Computed values

Compound  Symmetry  Case  Theory  Remark  Result
plutonium monosilicide (PuSi)  Fm3̄m  -  DFT-PBEsol  not the ground state  E_form -0.13 eV/atom
InN₄ScY₂  I4̄m2  -  GAM  -  computed min. direct gap 0.741 eV
NbRu₃Si₂V  R3m  -  DFT-PBEsol  -  density of electronic states g(E) within roughly 0.2 eV on either side of the Fermi level 0.125 states/eV per atom
PdPtFeTe6  P312  -  DFT-PBEsol  -  average volume per atom 23.3 A^3/atom
C16H12O2Se9  P-1  -  DFT (LDA)  doubtful  CBM effective mass 6.31 mₑ
Ge₂Hg₂SSe  P2₁/m  -  DFT (r2SCAN)  doubtful: it includes the strain energy of another functional's geometry  E_form -0.08 eV/atom
SiGe3N4O2  P1  +4.5% biaxial strain in the (001) plane, other dimensions held  HLE17  -  CBM effective mass 0.33 mₑ
AuMn₅Pt₄  P4/mmm  spins ferromagnetic  MVS  -  density of electronic states g(E) within roughly 0.4 eV on either side of the Fermi level 0.293 states/eV per atom; spin polarization near EF -13.81 %; largest on-site spin moment 4.153 μB
C₁₀H₈Cl₂F₂N₂Pt  P1̄  at 1.5 GPa  rVV10  without LO-TO splitting  top zone-centre optical mode 3171 cm^-1
CuPdSrZn  R3m  -  optB88-vdW  -  computed energy band gap 0.00 eV
CoPt₃  Pm3̄m  -1.5% uniaxial strain along [110]  PBEsol+DMFT  -  largest long-lived d-shell local moment in the paramagnetic state 1.736 μB; largest instantaneous d-electron local moment 1.967 μB
Sn5C4O  Immm  +3% biaxial strain in the (001) plane  r2SCAN+SOC  -  density of electronic states g(E) within roughly 0.2 eV on either side of the Fermi level 0.157 states/eV per atom; E(ε) − E(0) 24.46 meV/atom; mean biaxial stress (tension positive) 8.997 GPa
AuSb₂Si₄  C2/m  -1% biaxial strain in the (001) plane  DFT (r2SCAN)  -  longest Sb–X distance (X = first-shell neighbor) 2.956 Å; relative change in the (001) interplanar spacing 0.667 %
Al₄AsN₂P  Pmm2  -  SG4  doubtful: it includes the strain energy of another functional's geometry  E_form -0.13 eV/atom
LaScO  P4/nmm  -  DFT (r2SCAN)  -  elastic constant C33 92.94 GPa; elastic constant C44 12.11 GPa; Poisson's ratio (Voigt–Reuss–Hill average) 0.317; isotropic aggregate VP 4.414 km s⁻¹; S-wave velocity of the polycrystalline material 2.286 km s⁻¹; Debye temperature ΘD from the average sound velocity 259.1 K
S₆TiVZr  Cm  -  HSE06+D3(BJ)  -  average volume per atom 18.7 A^3/atom